With harmonic transition-state theory on optB88-vdW//rev-vdW-DF2, we obtain for the reaction cyclo[C(CH2)CHCHCHCH]* → cyclo[C(CH)CHCHCHCH]* + H* on Ir(100) (remark: the same calculation in rev-vdW-DF2 missed its lab check on barriers) a 200 °C forward rate constant, log10(k/s⁻¹) of 4.8, a 300 °C forward rate constant, log10(k/s⁻¹) of 6.2, a 400 °C forward rate constant, log10(k/s⁻¹) of 7.2, a log10 of the reverse reaction rate per site in s⁻¹ at unit coverages and 300 °C of 7.0 and a log10 of the reaction probability per gas-surface collision at 300 °C of 0.0. With harmonic transition-state theory on rev-vdW-DF2, we obtain for the reaction RuO4* → RuO3* + O* on Ru(0001) precovered with 5.9 CO per nm² (1.02 nm² cell) (remark: this method missed its lab check on clean surfaces' barriers; an adsorbed state may be short-lived; it may split as it lands; may be too fast, as any rise to the separated fragments isn't counted) a 200 °C forward rate constant, log10(k/s⁻¹) of 12.5, a 300 °C forward rate constant, log10(k/s⁻¹) of 12.6 and a 400 °C forward rate constant, log10(k/s⁻¹) of 12.6.